First-principles data

compound & symmetry & system & functional & remark & result \\
\hline
cubic Y$_2$O$_3$ & Ia-3 & N–F complex (N$_\text{O}$–F$_\text{O}$), most stable configuration of each charge state & DFT-HSE06 & the supercell may bias an open shell's anisotropy; not checked against measurements & lowest principal value of the defect elastic dipole, q = +1, Fermi energy at the valence-band maximum (expansion positive) 2.2 eV; intermediate principal component of the defect elastic dipole in charge state +1, Fermi energy at the valence-band maximum, positive for a defect that expands the host 3.8 eV; highest principal component of the elastic dipole tensor, P$_{max}$ (charge state +1, Fermi level at the valence band maximum, positive for expansion of the host) 5.7 eV \\
gaseous Sb(CF3)3 & - & name: tris(trifluoromethyl)antimony & ωB97M-V without VV10//ωB97X-D3(BJ) & - & electric dipole moment 2.47 D \\
TiN(111), with a full layer of O in the places of the next N, and H on one O in three, carrying the product of O-H* + RuO4 → O* and (RuO4·H)* & - & reaction RuO3(OH)* + H2 → (RuO3(OH)·H2)* (with its H-H bond parted), slab cell with a surface area of 0.93 nm² & RPBE//r²SCAN+rVV10 & not checked against measurements; other bonds change too; the path was followed in a higher electronic state; the reference surface relaxed to a lower form & apparent barrier (transition state vs. separated reactants) 1.08 eV \\
PbBr$_2$ + Br⁺ + 2e⁻ channel in the electron ionization of gas-phase PbBr$_3$ & - & - & PBE0-D3(BJ)//ωB97X-D3(BJ) & not checked against measurements & thermodynamic threshold energy at 0 K 12.72 eV \\
gas-phase reaction iPr-dad → CH3CH(CH3)NCHCHNH + CH3CHCH2 & - & iPr-dad: 1,4-diisopropyl-1,4-diazabutadiene & r²SCAN+rVV10//PBE0-D3(BJ) & not checked against measurements & 298 K enthalpy of reaction 101.5 kJ mol⁻¹ \\
bare Mo(110) & - & GaCl3 adsorbed on a full inhibitor layer of aniline (bound by aniline → C6H6N* + ½ H2; 2.6 per nm²), less one molecule per cell,, 1.54 nm² cell & transition-state theory on optB88-vdW//r²SCAN+rVV10 & not checked against measurements; with estimated vibrations & activation energy for molecular desorption from the Arrhenius equation at 250 °C 1.58 eV; log10 k$_{des}$ (k$_{des}$ in s⁻¹) for desorption of the intact molecule at 150 °C -1.7; log10 k$_{des}$ (k$_{des}$ in s⁻¹) for desorption of the intact molecule at 250 °C 2.0; log10 k$_{des}$ (k$_{des}$ in s⁻¹) for desorption of the intact molecule at 350 °C 4.4 \\
diamond cubic Si & Fd-3m & As on Si's site next to interstitial N, charge +1, spin 1/2, about C1 symmetry, nucleus: N with 3 Si at 1.74 to 1.79 Å, part of the defect, 1.74 Å from the atom with the most spin & DD-PBE0 on HSE06 geometries & this charge is never the stable one & isotropic hyperfine parameter A$_{iso}$ of ¹⁴N 6.67 MHz; b(¹⁴N) in A∥ = a + 2b 0.94 MHz; ¹⁴N NQCC -2.34 MHz; integrated spin magnetization in the atom's Voronoi volume 0.020 electrons \\
hybrid organosilica glass (SiCOH) with CH$_2$ substituted for one in four bridging oxygens (simulation cell Si$_{32}$C$_{16}$O$_{48}$H$_{32}$) & - & reaction Si-O + H2O → Si-OH + H-O of one molecule with one Si-O bond, scission of one 1.63 Å bond chosen for its low-lying transition state, with 3 O and 1 C around the attacked silicon and 2 Si subtending 138° at the leaving oxygen & transition-state theory on r²SCAN+rVV10 & not checked against measurements; the glass is a bond-switching model; the highest of 2 saddles; rough, as the saddle's unstable mode wasn't resolved; no tunnelling or back reaction & decadic logarithm of the kinetic prefactor in s⁻¹ with the zero-point vibrational term at 25 °C 11.2; common logarithm of the rate constant in s⁻¹ at T = 400 °C, given a molecule neighboring the bond 1.6; log10(r/s⁻¹) for the per-bond rate r at 400 °C and an equilibrium gas pressure of 1 bar -1.2; decadic logarithm of the kinetic prefactor in s⁻¹ with the zero-point vibrational term at 400 °C 11.0; common logarithm of the rate constant in s⁻¹ at T = 900 °C, given a molecule neighboring the bond 5.5; log10(r/s⁻¹) for the per-bond rate r at 900 °C and an equilibrium gas pressure of 1 bar 1.6 \\